Simulation summary

BaSrLa₄Cd₂O₁₀ (I422) was studied in r²SCAN+D3(BJ)-ATM, where its me* equals 0.98 m_e.

Within TM, ordered Hf₀.₅Zr₁.₅Pd (P4mm) is found to have a D(E) averaged from about 0.4 eV below to about 0.4 eV above EF of 0.715 states/eV per atom.

TaAsO₅ (P4/nmm) was studied in PBEsol, where its lowest ω_opt(Γ) (< 0 if imaginary) equals -62.75 cm-1, its relative permittivity εr (electronic contribution, averaged over directions) equals 4.413, its long-wavelength index of refraction (isotropic average) equals 2.101 and its birefringence (ne − no) equals 0.063.

Within PBEsol, Ge₃STe₂ (Cm) is found to have an orientationally averaged effective hole mass (harmonic average) of 0.082 m_e, a GH of 30.11 GPa, a VRH-averaged elastic modulus E of 73.62 GPa, a νH of 0.223 and a longitudinal acoustic velocity (polycrystalline average) of 3.800 km s⁻¹.